Simulation summary

## Y5C (C2/m)
r²SCAN results
remark: the magnetic order is undecided
maximum atomic magnetic moment μ<sub>max</sub>: 0.15 μB
magnetization: 0.00 T
Fermi-level spin polarization magnitude: 0.00 %
ferromagnetic stabilization energy relative to the lowest competing magnetic order: -3 meV per magnetic atom

## Ni<sub>2</sub>MnO<sub>6</sub> (nickel manganese oxide) (P-31m, No. 162)
r²SCAN+U+rVV10 results
maximum atomic magnetic moment μ<sub>max</sub>: 2.63 μB
magnetization: 0.39 T
ferromagnetic stabilization energy relative to the lowest competing magnetic order: 1 meV per magnetic atom

## Ru<sub>2</sub>VO<sub>6</sub> (ruthenium vanadium oxide) (P2<sub>1</sub>, No. 4)
r²SCAN+U results
maximum atomic magnetic moment μ<sub>max</sub>: 0.61 μB
magnetization: 0.00 T
ferromagnetic stabilization energy relative to the lowest competing magnetic order: -38 meV per magnetic atom

## BInMnO<sub>5</sub> (P-1, No. 2)
r²SCAN+U results
remark: the magnetic order is undecided
maximum atomic magnetic moment μ<sub>max</sub>: 3.31 μB
magnetization: 0.43 T
Fermi-level spin polarization magnitude: 100 %
ferromagnetic stabilization energy relative to the lowest competing magnetic order: 0.0 meV per magnetic atom

## NbMnSi (Pnma)
r²SCAN results
maximum atomic magnetic moment μ<sub>max</sub>: 2.39 μB
magnetization: 0.58 T
Fermi-level spin polarization magnitude: 27 %
ferromagnetic stabilization energy relative to the lowest competing magnetic order: 41.1 meV per magnetic atom

## Sc2FeCo (I4/mmm)
r²SCAN results
remark: the magnetic order is undecided
maximum atomic magnetic moment μ<sub>max</sub>: 2.27 μB
magnetization: 0.30 T
Fermi-level spin polarization magnitude: 45 %
ferromagnetic stabilization energy relative to the lowest competing magnetic order: 1 meV per magnetic atom

## Re3MnC (P63mc)
r²SCAN results
maximum atomic magnetic moment μ<sub>max</sub>: 3.53 μB
magnetization: 0.00 T
Fermi-level spin polarization magnitude: 0.00 %
ferromagnetic stabilization energy relative to the lowest competing magnetic order: -68 meV per magnetic atom

## Ti-Mn-Ga compound Ti<sub>2</sub>MnGa (F-43m, No. 216)
r²SCAN results
maximum atomic magnetic moment μ<sub>max</sub>: 3.44 μB
magnetization: 0.00 T
Fermi-level spin polarization magnitude: 96 %